Computed values

compound & system & method & remark & open-circuit longitudinal sound velocity along the c axis [km/s] \\
\hline
wurtzite ZnO with 4.17% Li on the cation sublattice compensated by V_O on 2.08% of O sites & zero stress, one Zn46Li2O47 special quasirandom structure (SQS) & r2SCAN+rVV10 & not checked against measurements & 6.30 \\
w-Zn0.67Mg0.33O with 12.5% Sc and 6.25% compensating vacancies on the cation sublattice & zero stress, one Zn23Mg16Sc6O48 special quasirandom structure (SQS) & PBEsol & not checked against measurements & 5.62 \\
wurtzite GaN with Be on 16.7% of the cation sites and Ge on 16.7% of the cation sites & stress-free, one quasi-random Ga32Be8Ge8N48 cell & LDA & not checked against measurements & 8.37 \\
wurtzite ZnS with Mg on 33.3% of the cation sites & stress-free, one quasi-random Zn32Mg16S48 cell & LDA & not checked against measurements & 6.12 \\
w-ZnO with 2.08% Sn and 2.08% compensating vacancies on the cation sublattice & zero stress, one Zn46SnO48 special quasirandom structure (SQS) & PBEsol & not checked against measurements; the gap is narrow, which makes responses unsure & 6.05 \\
wurtzite ZnO co-doped with Na (25% of cation sites) and Al (25% of cation sites) & zero stress, one Zn24Na12Al12O48 special quasirandom structure (SQS) & LDA & not checked against measurements & 6.48 \\
wurtzite AlN with In on 8.33% of the cation sites and Gd on 8.33% of the cation sites & stress-free, one quasi-random Al40In4Gd4N48 cell & LDA & - & 8.85 \\